Simulation summary

crystal; symmetry; system; functional; remark; electron affinity [eV]
cubic Cs2CeI6; Fm-3m, #225; (111) surface, film thickness 6.8 Å; HSE06 hybrid DFT; -; 4.5
ordered InTe0.5S0.5; -; P_S in a sheet, 1 out of 9; HSE06 hybrid DFT; doubtful; 5.3
hexagonal YAlCO; P6_3mc, #186; (11-20) surface, film thickness 8.6 Å; DFT-LDA; -; 2.5
orthorhombic SiAs2; Pbam; sheet, 1 layer; rVV10; -; 4.0
orthorhombic phosphorus(V) bromide (PBr5); Pbcm, #57; (010) surface, film thickness 8.8 Å; PBEsol+D3; -; 4.3
rhombohedral KBiSSe; R3m, #160; (11-20) surface, film thickness 4.2 Å; WC; -; 2.3
orthorhombic Sr2BeP2; Cmc2_1, #36; (100) surface, film thickness 5.9 Å; HSEsol+SOC; -; 2.7
monoclinic KAuCl2; C2/m, #12; (010) surface, film thickness 14.8 Å; HISS; -; 1.8
VPtSe4; -; P substituting for Se (site 3 of 4) in a sheet, 3.12% P; HSEsol; -; 4.7
tetragonal Pb4GeTe5; I4, #79; (110) surface, film thickness 14.2 Å; DFT-LDA; -; 3.7
monoclinic aluminum orthovanadate (AlVO4); C2/m, #12; (001) surface, film thickness 12.1 Å; DFT (PBEsol); -; 5.0
monoclinic CdSn2I6; C2/m, #12; isolated sheet, 1 ML; TASK; -; 3.1